Computed values

Ca3HfNb3N8 [R-3m] by r²SCAN -> shortest Nb–N bond length 2.13 Å, shortest Hf–N bond length 2.17 Å, shortest Ca–N bond length 2.42 Å
ScPt₂Zn₄ [P4₂/mnm, #136] by r²SCAN -> lightness (L*) 79, a* coordinate in CIELAB color space 4, CIELAB b* 2, C* (CIELAB color) 4
NaCl-type gadolinium monobismuthide by r2SCAN+rVV10 -> unscreened plasma frequency 1.81 eV, square root of the mean-square Fermi velocity 5.78 ×10⁵ m/s, ρ_0λ product 87.8 ×10⁻¹⁶ Ω m²
LaMg2In2 [P4/nmm] by r²SCAN -> Re ε_r at 633 nm wavelength -1.6, imaginary part of the dielectric function at 633 nm 22
BaAuAl₂ [R3m, #160] by r²SCAN -> imaginary dielectric function ε_2 (interband only) at 0.5 eV 28, imaginary dielectric function ε_2 (interband only) at 0.75 eV 29, imaginary dielectric function ε_2 (interband only) at 1 eV 32, imaginary dielectric function ε_2 (interband only) at 1.25 eV 30, imaginary dielectric function ε_2 (interband only) at 1.5 eV 12, imaginary dielectric function ε_2 (interband only) at 2 eV 8.7
LaYPt₄ [F-43m, #216] by r²SCAN -> ratio of absorption cross-section to particle volume for a small sphere suspended in water at wavelengths of 400 to 700 nm 13 μm²/μm³, ratio of absorption cross-section to particle volume for a small sphere suspended in water at wavelengths of 700 to 1350 nm 4.6 μm²/μm³
KLi₃PbO₄ [P-1, #2] by r²SCAN -> hydrostatic pressure coefficient of the energy gap 30.8 meV/GPa, calculated derivative of the band gap with respect to ln V -2.03 eV, calculated direct band gap deformation potential ∂E_g,dir/∂ln V -2.13 eV, bulk modulus (K) 66.0 GPa
Rb₃NpF₆ [P2₁/c, #14] by HSE -> calculated E_g^dir 2.43 eV
C15 Laves phase GdRu₂ by r²SCAN -> gadolinium site moment 7.25 μB, ruthenium site moment -1.01 μB
SrFe₂C₂ [I4/mmm, #139] by r²SCAN (remark: With all its spins parallel, the crystal lies 55 meV per spin above this order in r2SCAN, which is far less than in the model. So its spins don't follow the model, and none of these values can be relied on) -> mean Fe spin magnetic moment including the spin polarization it induces 1.27 μB
CaAsS₃ [P2₁/c, #14] by r²SCAN -> density of states effective mass for electrons 2.4 m_e, effective conduction band density of states (300 K) 9.2e+19 per cm³, splitting between the lowest and second-lowest conduction bands 0.11 eV, valence-band hole effective mass 2.6 m_e, m_dh* 7.3 m_e, effective density of states at the valence band edge at 300 K 5e+20 per cm³
Mn₂Ir [Pnma, #62], 193Ir Mössbauer parameters by r²SCAN -> isomer shift (IS) at the Ir site relative to Ir metal 0.83 mm/s
Ba₄PdCu [P2/m, #10] by r2SCAN+rVV10 (remark: metallic, and in good metals electrons carry most of the heat) -> Pugh's ratio B/G 2.29, longitudinal sound velocity 2.12 km/s, shear sound velocity 1.11 km/s, average speed of sound 1.25 km/s, Debye temperature T_D 104 K, lower limit of lattice thermal conductivity 0.19 W/mK
NiAsO₂ [R-3m, #166] by r2SCAN+U -> Re ε_r at 633 nm wavelength -4.8, imaginary part of the dielectric function at 633 nm 7.9
Na₂MgF₄ [Pbam, #55] by r²SCAN -> ΔE(VB1–VB2) 0.00 eV
K₂LiCdCl₅ [Cmc2₁, #36] by r2SCAN+rVV10 shifted to the HSE06 gap -> long-wavelength limit of the optical refractive index n_∞ 1.68, high-frequency dielectric constant 2.81, n(589 nm) 1.70, optical anisotropy Δn in the long-wavelength limit 0.023, refractive-index anisotropy at 589 nm 0.026, Abbe coefficient 44